Task: estimate the r2SCAN+rVV10 result for P₂TeY₃ (P6₃/mmc).
Answer: interband imaginary permittivity ε″ at 3 eV 8.7 and interband imaginary permittivity ε″ at 5 eV 9.0

Q: What does r2SCAN meta-GGA give for Ag₂Al₉La₃ (Immm)?
A: The interband imaginary permittivity ε″ at 0.5 eV is 62, the interband imaginary permittivity ε″ at 0.75 eV is 40, the interband imaginary permittivity ε″ at 1 eV is 39, the interband imaginary permittivity ε″ at 1.25 eV is 34, the interband imaginary permittivity ε″ at 1.5 eV is 31 and the interband imaginary permittivity ε″ at 2 eV is 28.